Q: What does r2SCAN give for the neutral Ge vacancy (V_Ge) in Si7Ge (P-43m, cubic) (32-atom host supercell, Si-rich regime) (remark: doubtful: it includes the strain energy of another functional's geometry)?
A: The E_f is 4.27 eV.

Q: What does SCAN give for Re2SbS2 (P21/m, monoclinic)?
A: The DOS near E_F (about ±0.4 eV) is 0.459 states/eV per atom.

Q: What does PBE give for a 2D form of Bi2Sb2S3Te3 (remark: doubtful)?
A: The CBM depth below vacuum is 5.13 eV.

Task: estimate the PET-OMat-S (machine-learned potential) result for NbW2SiGe5 (Cm, monoclinic).
Answer: enthalpy of formation -0.09 eV/atom

Task: estimate the HSE06 result for Al12As9Sb2P (Pm) (remark: doubtful: it includes the strain energy of another functional's geometry).
Answer: ΔH_mix relative to Al4As3Sb (Pmm2) and Al4As3P (Pmm2) 4.030 meV/atom

Q: What does PET-OMat-S+D3(BJ) (machine-learned potential) give for SnSi4GeN8 (Pm, monoclinic)?
A: The volume per atom is 11.7 Å³/atom.

Q: What does PBE give for the TiNbGe2(010) surface (Cmmm, orthorhombic) (9.4 Å thick) (remark: doubtful: it includes the strain energy of another functional's geometry)?
A: The E_surf is 1.00 J/m^2.

Task: estimate the SevenNet-l3i5 (machine-learned potential) result for LaYGa2O6 (R32, rhombohedral) (remark: doubtful: the cell and its end members may not have kept one structure).
Answer: ΔH_mix relative to LaGaO3 (R-3c) and YGaO3 (R-3c) 8.443 meV/atom